{"formula": "C16H16Cl2GaNO3", "sg": "P-1", "xc": "r2SCAN+rVV10", "Ga 4p electron count per atom (filled states)": 0.9, "VBM-referenced center of mass of the occupied Ga 4p partial DOS [eV]": -4.83, "C 2p electron count per atom (filled states)": 2.7, "VBM-referenced center of mass of the occupied C 2p partial DOS [eV]": -5.38, "O 2p electron count per atom (filled states)": 4.5, "VBM-referenced center of mass of the occupied O 2p partial DOS [eV]": -4.67}